Calculated properties

Cl6 K3 Mn1 Na1 in R$\bar{3}$c, No. 167, spins ferromagnetic / r2SCAN / computed band gap: 3.35 eV
Ge3SiO8 in Cmmm, +0.5% biaxial strain in the (100) plane / PBE / lowest zone-centre optic mode frequency (negative when imaginary): 171.4 cm^-1 / average electronic part of the relative permittivity: 4.277 / long-wavelength index of refraction (isotropic average): 2.068